crystal	space group	theory	remark	Pt₂Si–Pt₂Ge mixing energy (P6̄2m endmembers as reference) [meV atom⁻¹]
Ge₂Pt₆Si	P6̄	LDA	doubtful: it includes the strain energy of another functional's geometry	3.273